Q: What does r2SCAN+D3(BJ)-ATM give for LaSc2Ga3 (P4/mmm) (+0.8% biaxial strain in the (001) plane)?
A: The electronic density of states near the Fermi level (within about 0.2 eV) is 0.453 states/eV per atom, the strain energy per atom is 0.956 meV atom⁻¹ and the mean in-plane normal stress in the tension-positive convention is 0.846 GPa.

Q: What does PET-OMat-S (machine-learned potential) give for HfMo2C2N (P3m1) (remark: doubtful: the cell is unstable against strain in DFT)?
A: The B0 is 229 GPa.

Q: What does PBEsol give for Sc6N3S2O (C2/m)?
A: The lowest Γ-point phonon frequency excluding acoustic modes (imaginary reported as negative) is 149.3 1/cm.

Q: What does PET-OMat-S (machine-learned potential) give for Hf2Mo (I4/mmm)?
A: The formation energy per atom is 0.00 eV/atom.

Task: estimate the optB88-vdW result for ScMoSnN (P63mc).
Answer: electronic density of states near the Fermi level (within about 0.2 eV) 0.324 states/eV per atom

Task: estimate the PBEsol result for Ba4MgTe5 (R-3m).
Answer: lowest Γ-point phonon frequency excluding acoustic modes (imaginary reported as negative) 33.85 1/cm, average high-frequency dielectric constant 6.915, polarization-averaged long-wavelength refractive index 2.630 and Δn (ne − no) 0.003

Q: What does PBEsol give for MgCdS2 (P4/mmm) (remark: without LO-TO splitting)?
A: The highest phonon wavenumber at q = 0 (without LO–TO splitting) is 274 1/cm.

Q: What does LDA give for KNaTeBr2Cl4 (C2) (remark: doubtful)?
A: The hole effective mass (harmonic mean over directions) is 2.674 mₑ.

Q: What does PET-OMAD-S (machine-learned potential) give for CdHfZn4 (P6/mmm)?
A: The Hill-averaged shear modulus GH is 37.94 GPa, the Young's modulus (Voigt–Reuss–Hill average) is 99.72 GPa, the elastic stiffness coefficient c11 is 175.4 GPa, the elastic stiffness coefficient c12 is 56.22 GPa, the elastic stiffness coefficient c13 is 48.49 GPa and the elastic stiffness coefficient c33 is 150.1 GPa.

Q: What does HSE06 give for SrZnCu2As2 (P-3m1) (remark: without LO-TO splitting)?
A: The highest phonon wavenumber at q = 0 (without LO–TO splitting) is 181 1/cm.

Q: What does r²SCAN give for Cd3Al2Te6 (R3) (remark: without LO-TO splitting)?
A: The highest phonon wavenumber at q = 0 (without LO–TO splitting) is 305 1/cm.

Task: estimate the LDA result for Ba2LuVO6 (Fm-3m).
Answer: hole effective mass (harmonic mean over directions) 1.139 mₑ

Task: estimate the PBEsol result for ScHfSb (P4/nmm).
Answer: formation energy per atom -0.72 eV/atom

Task: estimate the SG4 result for Cd4Hg2S3TeSe2 (Cm) (-3.6% biaxial strain in the (001) plane).
Answer: lowest Γ-point phonon frequency excluding acoustic modes (imaginary reported as negative) 16.36 1/cm

Q: What does r²SCAN give for ScTi2Al4 (I4/mmm)?
A: The mean atomic volume is 17.4 Å^3/atom.

Task: estimate the rev-vdW-DF2 result for Pt3S4TeSe (Cm).
Answer: ω_max(Γ) of the simulation cell 325.1 1/cm and Pt3S4Te2–Pt3S4Se2 mixing energy (C2/m endmembers as reference) 1.923 meV atom⁻¹